the reaction CH3NH2* → CH3NH* + H* on Ru(10-15) / rev-vdW-DF2 (remark: not checked against measurements) / reaction energy with each species adsorbed separately: -0.55 eV
the reaction cyclo[C(CH2CH3)(O)CHCHCHCHCH]* → PhEt* + O* on Mo(110), PhEt: ethylbenzene / RPBE//rev-vdW-DF2 (remark: not checked against measurements) / reaction energy with each species adsorbed separately: -1.85 eV
pristine W(110), reaction Hf(OiPr)4 → Hf(OiPr)3* + OiPr* (Hf(OiPr)4 = tetraisopropoxohafnium), 1.48 nm² cell / rev-vdW-DF2//r2SCAN+rVV10 (remark: not checked against measurements) / reaction energy from the separated reactants to the adsorbed products, with the surface annealed: -3.22 eV
bare β-Si3N4(10-10), etch step Cl2(g) → Cl (on 1 N) + Cl (on 1 Si), with the surface's N-Si parted (Cl2 breaking its Cl-Cl bond), 1.32 nm² cell / RPBE//r2SCAN+rVV10 (remark: not checked against measurements) / energy change on forming the product from the separated reactants: -3.11 eV
formation of SiCl2* and Me-amd* from SiCl2N(C(CH3)(NCH3))(CH3)* on the Si-terminated (011) facet of IrSi (indexed with b < a < c), Me-amd: N,N'-dimethylacetamidinate / rev-vdW-DF2 (remark: not checked against measurements) / reaction energy with each species adsorbed separately: -0.22 eV
amorphous SiO2 with 4.1 OH per nm², reaction O-H* + PCl3 → O-PCl2* + HCl, 1.45 nm² cell / ωB97M-V//r2SCAN+rVV10 (remark: not checked against measurements; one patch of a glass that a learned potential made; the slab has a lower form) / final-state energy with products adsorbed, relative to reactants at infinite separation: -0.52 eV / overall energy change of reaction from isolated reactants to isolated products: -0.20 eV / desorption energy of the gaseous by-product: 0.32 eV
HCN(a) → CH(a) + N(a) on the Si-terminated (10-12) face of NbSi2 / rev-vdW-DF2 (remark: not checked against measurements; the surface itself rearranges) / reaction energy with each species adsorbed separately: -0.70 eV
otherwise H-covered Ge(001)-2×1, reaction BH3(g) → BH2* + H* (dissociative adsorption) at the two atoms of one dimer (bare Ge and bare Ge), 2.56 nm² cell / HSE06-D3(BJ)//r2SCAN+rVV10 (remark: not checked against measurements; other bonds change too) / E(product) − E(separated reactants): -1.77 eV
Si(100)-(2×1):Cl with one Cl on each dimer atom, etch step (*Si)2SiCl2 + Cl(g) → (*Si)SiCl3 + *Si• (Cl• breaking the Si-Si back bond; once the site has reacted with 1 Cl2), 1.18 nm² cell / HSE06-D3(BJ)//r2SCAN+rVV10 with a ωB97M-V cluster correction (remark: not checked against measurements; includes the strain of a crowded layer; the path was followed in a higher electronic state; without the halogen atom's spin-orbit coupling) / energy of the product relative to the separated reactants: -2.58 eV
hydroxylated monoclinic ZrO2(-111), with 4.5 bridging OH per nm², reaction C4H9O2* + H2O → C4H10O2 + OH* at a full inhibitor layer of butanal (bound by butanal + H* → C4H9O*; 3.0 per nm²), 1.33 nm² cell / ωB97M-V//r2SCAN+rVV10 (remark: r2SCAN+rVV10 missed its lab check on layers' densities and losses) / final-state energy with products adsorbed, relative to reactants at infinite separation: -0.08 eV / overall energy change of reaction from isolated reactants to isolated products: 1.53 eV / ΔE, separated reactants → separated products, annealed surface: 1.27 eV / desorption energy of the gaseous by-product: 1.61 eV
the reaction SiH2OC(CF3)(CHC(CF3)(O))* → hfac* + SiH2* on Rh(211), hfac: hexafluoroacetylacetonate / r2SCAN+rVV10//rev-vdW-DF2 (remark: not checked against measurements; the slab's lower magnetic state isn't used) / reaction energy with each species adsorbed separately: -0.27 eV
amorphous Al2O3 with 7.2×10¹⁴ OH/cm², reaction SiMe2Cl2 → SiMe2Cl* + Cl* (SiMe2Cl2 = dichlorodimethylsilane), 1.11 nm² cell / r2SCAN+rVV10 (remark: not checked against measurements; a product has no bond to the surface, and might desorb; one patch of a glass that a learned potential made; the slab has a lower form) / reaction energy from the separated reactants to the adsorbed products, with the surface annealed: -1.40 eV